First-principles data

## tetragonal MgCl2 (magnesium dichloride) in P42/mnm, tetragonal
PBE results
static dielectric constant: 8.8

## monoclinic ordered In0.5Al0.5As0.75P0.25 in Pm, monoclinic
PBEsol results
volume: 24.6 Å³/atom

## layered lithium cobaltate, -0.5% biaxial strain parallel to (11-20)
PET-MAD-S 1.6 (machine-learned potential) results
energy relative to the unstrained cell: 0.374 meV/atom
mean in-plane stress, positive in tension: -1.583 GPa

## trigonal HfVAlC in P-3m1, trigonal, P-3m1 atomic arrangement with 25% mixed pairs
vdW-DF-cx results
density of states within about 0.4 eV of the Fermi level: 0.529 states/eV per atom

## tetragonal PbGeSi14 in P-42m, tetragonal, uniaxial strain ∥ [001]: +0.8%
PBE results
remark: doubtful: the gap is so narrow that the bands may be crossed or inverted
computed smallest direct gap: 0.058 eV

## monoclinic Ta2NbPO2 in Pm, monoclinic
SevenNet-l3i5 (machine-learned potential) results
remark: doubtful: it relaxed to a cell whose proportions differ from the given one's by over 8%; without LO-TO splitting
highest zone-center phonon frequency: 557 cm-1

## orthorhombic AlNbO4 (aluminium niobate) in Cmmm, orthorhombic, +3% [001] uniaxial strain, lateral dimensions fixed
SevenNet-l3i5 (machine-learned potential) results
energy relative to the unstrained cell: 12.39 meV/atom
uniaxial stress, positive in tension: 12.17 GPa

## Hf2TiGeO8 in P2/m, on the lattice of Hf2SnGeO8
HSE06 results
computed smallest direct gap: 3.659 eV